Zn3PbTe4 [P6_3mc, #186]
functional: r²SCAN
CBM effective mass: 0.18 m_e

InAlSb2 [R3m], -2% uniaxial strain along [0001]
functional: GGA-PBEsol
remark: doubtful: the gap is so narrow that the bands may be inverted
CBM effective mass: 0.02 m_e

BaSrHf2O6 [Imm2]
functional: BLYP
CBM effective mass: 0.62 m_e

vacancy-ordered double perovskite Rb2TeCl6, -2.4% (001) biaxial strain
functional: AM05
CBM effective mass: 0.61 m_e

Cu2AlGaO4 [P-3m1, #164]
functional: GGA-PBEsol
CBM effective mass: 0.54 m_e

Na6InAuS4 [R-3, #148]
functional: GGA-PBEsol
CBM effective mass: 0.82 m_e

CaHfO2F2 [R3m, #160]
functional: GGA-PBEsol
CBM effective mass: 1.61 m_e

Ti2N2O [Cmc2_1, #36]
functional: GGA-PBE
CBM effective mass: 0.94 m_e

YAlGa2N4 [I-4, #82], [001] axis strained uniaxially by +1.6%
functional: mBJ
CBM effective mass: 0.32 m_e

NaRb3H4 [C2]
functional: GGA-PBE
CBM effective mass: 0.52 m_e

InGaAl2Sb4 [P-4m2], +2% uniaxial strain along [110]
functional: PBE+D3(BJ)
remark: doubtful: the gap is so narrow that the bands may be inverted
CBM effective mass: 0.02 m_e

Sc3AlN4 [Pm, #6]
functional: GGA-PBE
CBM effective mass: 0.61 m_e

Ga3AlPAs3 [Amm2, #38], +1.6% strain along the [010] axis, no transverse cell relaxation
functional: LDA
CBM effective mass: 0.06 m_e

Cu3VSe2S2 [Cmm2, #35], -1.2% (010) biaxial strain
functional: r²SCAN
CBM effective mass: 1.57 m_e

LiBaBi [P-62m]
functional: GGA-PBEsol
CBM effective mass: 0.10 m_e

Rb6GaAlO6 [Cm, #8], biaxially strained by -3.6% in the (001) plane, cell otherwise fixed
functional: GGA-PBE
CBM effective mass: 0.38 m_e